First-principles data

compound	system	method	remark	result
nitrogen vacancy (V_N) in the vicinity of the Si3N4/Si(001) interface	2.1 Å into the amorphous Si3N4 from interface 1, total charge +2, reaction: H in the N vacancy → the vacancy + H on a nearby anion	r²SCAN + transition-state theory with a kT/h prefactor	one path at one site in one model; not checked against measurements	log10 of the zero-point-corrected forward rate per second (at 125 °C) -6.8; log10 of the zero-point-corrected forward rate per second (at 400 °C) 1.5
gas-phase ion-pair formation e⁻ + iBu → C3H6⁺ + CH3⁻ + e⁻	parent molecule: isobutyl radical	ωB97M-V//ωB97X-D3(BJ)	not checked against measurements	thermochemical threshold energy at 0 K 10.31 eV
dissociation of adsorbed CCHCHCHCHC into 2 adsorbed CHCHC on the Si-terminated Mo3Si(110) surface	-	r²SCAN+rVV10//rev-vdW-DF2	the same calculation in rev-vdW-DF2 missed its lab check	activation barrier from the adsorbed reactant 1.13 eV
glassy Ga2O3	reaction Ga-O + H2O → Ga-OH + H-O of one molecule with one Ga-O bond, for one representative 1.84 Å Ga–O bond, attacked Ga coordinated by 5 O, leaving O by 3 Ga, at 99° and 129° to the breaking bond	r²SCAN on r²SCAN+rVV10 geometries	barely checked against measurements; a learned potential made the glass; other bonds change too; probably about 0.2 eV too low, to judge by coupled cluster on molecules; the search is unsure in glasses with a metal; the attacked bond doesn't fully break	transition-state energy (relative to the free gas and the empty glass) 1.27 eV
tetragonal hafnium oxide	aluminum at the hafnium position	r²SCAN with HSE06 band edges	such peaks were too low in GaN; this method missed its lab check on levels	emission peak if radiative (electron capture at charge 0) 3.52 eV
methyl-terminated amorphous SiO2 with residual OH (2.8 Si-CH3 and 1.4 OH per nm²), a model of SiOCH	reaction O-H* + Ru(acac)3 → O-Ru(acac)2* + Hacac (Ru(acac)3 = tris(acetylacetonato)ruthenium) at a full inhibitor layer of (dimethylamino)trimethylsilane (bound by SiMe3(NMe2) + H* → SiC3H9* + C2H7N; 0.7 per nm²), simulation cell cross-section 1.45 nm²	HSE06-D3(BJ)//r²SCAN+rVV10	not checked against measurements; one patch of a glass that a learned potential made; the separated products may be too high; the slab may have a lower form	reaction energy (from the separated reactants to the separated products) 1.15 eV
the reaction NHN* → N2* + H* on Ru(10-15)	-	r²SCAN+rVV10//rev-vdW-DF2	not checked against measurements	reaction energy (each species adsorbed separately) -0.28 eV
tetragonal KNbO3(001) thin film (space group P4mm) with palladium (001) top and bottom electrodes shorted together	17 cation planes thick, ending in KO, fcc Pd strained to fit the film, abrupt single-domain model	TASK on r²SCAN+rVV10 geometries	the same calculation in r2SCAN+rVV10 missed its lab check; includes any change in the interface's bonding	change in the electron barrier on polarization switching (pointing away from the electrode minus toward it) 0.86 eV
(3-dimethylaminopropyl)dimethylindium adsorbed on hydroxylated wurtzite ZnO(10-10), with 3.0 terminal OH, 3.0 bridging OH and 3.0 H2O per nm²	coverage 0.75 per nm², intact	r²SCAN+rVV10	-	net Bader charge on the adsorbate 0.01 e; vacuum level shift on adsorption -0.34 eV
beta-Si3N4 (0001) surface, 6.0 NH2/nm² + 6.0 NH/nm²	reaction N-SiH2(NEt2)* + H → N-SiH2(NEtCHMe)* + H2 (hydrogen abstraction by a radical; following N-H* + SiH2(NEt2)2 → N-SiH2(NEt2)* + HNEt2; the grafted Si is bonded to one NH of the surface), periodic surface cell, 1.50 nm²	r²SCAN+rVV10	-	zero-point correction to the adsorption energy before reaction -0.01 eV; zero-point correction to the reaction energy (from the separated reactants to the separated products) -0.10 eV
gas-phase EI fragmentation pathway SiH(NH2) + e⁻ → [SiH]⁺ + NH2 + 2e⁻	-	B2GP-PLYP-D3(BJ)//ωB97X-D3(BJ)	not checked against measurements	thermochemical threshold energy at 0 K 12.33 eV
gaseous SiCl3(OiPr)	name: trichloro(isopropoxy)silane	r²SCAN-D4//ωB97X-D3(BJ)	not checked against measurements	vertical ionization energy 10.21 eV; adiabatic ionization energy 9.76 eV; adiabatic electron affinity 0.51 eV; anion vertical detachment energy 2.61 eV
silicon-I	substitutional copper dopant, charge 0, spin 1/2, about Cs symmetry, nucleus: Cu with 4 Si at 2.28 to 2.37 Å, part of the defect, 2.37 Å from the atom with the most spin	DD-PBE0 on HSE06 geometries	transition-metal guests' couplings missed their lab check; not the lowest state that a search found; not HSE06's ground state; may be spin-contaminated; sensitive to the k-mesh; much of the isotropic part may be the PAW potential's error; rough, as it's sensitive to the k-mesh; the orbital term is left out, and may be large	isotropic ⁶³Cu hyperfine coupling a -51.9 MHz
gas-phase reaction C6H5NH2 + cyclo[NHSiH2NHSiH2] → C6H5NHSiH2NHSiH2NH2	second reactant: a molecular model of a silazane ring of two Si; surface modeled: silicon nitride	transition-state theory with Eckart tunneling on PW6B95-D3(BJ)//ωB97X-D3(BJ)	not checked against measurements; a structure keeps a stray imaginary mode	log10 of the rate constant in cm³ molecule⁻¹ s⁻¹ (100 °C, high-pressure limit) -24.9; log10 of the rate constant in cm³ molecule⁻¹ s⁻¹ (200 °C, high-pressure limit) -23.0; log10 of the rate constant in cm³ molecule⁻¹ s⁻¹ (300 °C, high-pressure limit) -21.7; log10 of the rate constant in cm³ molecule⁻¹ s⁻¹ (400 °C, high-pressure limit) -20.8
gaseous TeMe(NiPr2)	-	PBE0-D3(BJ)	-	dipole moment 0.89 D; HOMO energy -5.76 eV; theoretical HOMO-LUMO gap 5.23 eV; zero-point energy 605.9 kJ/mol; standard entropy at 298 K 471 J/(mol K); harmonic wavenumber of the strongest infrared band 3134 cm-1
rutile germanium dioxide	titanium at the germanium position, atoms exchanged with reservoirs of the pure elements	rev-vdW-DF2 with HSE06 band edges	not checked against measurements	formation energy with Fermi level in mid gap -3.95 eV; most stable charge with Fermi level in mid gap 0.00 e